Pd₈CuAuIn₆ [I4/mmm], -1% [100] uniaxial strain by GGA-PBEsol => density of states within about 0.4 eV of the Fermi energy 0.344 states/eV per atom, strain-induced change in total energy 0.364 meV atom⁻¹, uniaxial tensile stress (negative in compression) -0.775 GPa
SrMoFeP₂ [I4̄m2], spin spiral with a rotation angle of 120° by r²SCAN => density of states within about 0.4 eV of the Fermi energy 0.469 states/eV per atom, maximum local spin moment 2.458 μB